Simulation summary

1. CuCoMn2O6 (P1, no. 1): r²SCAN+U largest local moment 2.60 μ_B, net magnetization 0.24 T, energy of the lowest non-ferromagnetic order relative to the ferromagnetic state -26 meV per magnetic atom